Computed values

ZrWSe4 (space group P2/m) was studied in r²SCAN+rVV10, where its K0 equals 40 GPa.

Within DFT-PBEsol, TiNbCN (space group Pmma) is found to have a K0 of 304 GPa.

Zr2Pt2GePb (space group R3m) was studied in SevenNet-0 (machine-learned potential), where its K0 equals 121 GPa.

Within DFT-PBEsol, CaAsPN4 (space group Cc) is found to have a K0 of 82 GPa.

Within PET-OMAD-S (machine-learned potential), TiPdPb (space group F-43m) is found to have a K0 of 111 GPa.

GaAl2N2P (space group I-4m2) was studied in PET-OMat-S (machine-learned potential), where its K0 equals 132 GPa.

Within DFT-PBEsol, Pd5InGe (space group P4/mmm) is found to have a K0 of 170 GPa.

Within PET-OMat-S (machine-learned potential), InGa2BAs2P2 (space group Cm) is found to have a K0 of 71 GPa.

MgCuInTeS2 (space group Cm) was studied in DFT-PBEsol, where its K0 equals 59 GPa.

Within DFT-PBEsol, NiCu2Al (space group I4/mmm) is found to have a K0 of 169 GPa.

LaYCu2O4 (space group P-3m1) (1 + 1 superlattice) was studied in DFT-PBEsol, where its K0 equals 118 GPa.

CaMg5P4 (space group P-3m1) was studied in SG4, where its K0 equals 63 GPa.